{"compound": "H interstitial (H_i) near the interface, m-HfO₂(001) on a-SiO₂", "system": "z = 0.5 Å into a-SiO₂ (z = 0 at interface 1), nearest bonded atoms 1 O at q = +1 and 2 Hf at q = -1", "method": "TASK", "remark": "one site in one model; its depth differs with its charge; the same calculation in HSE06 missed its lab check", "(+1/-1) charge transition level above the VBM of monoclinic HfO₂ [eV]": 3.76}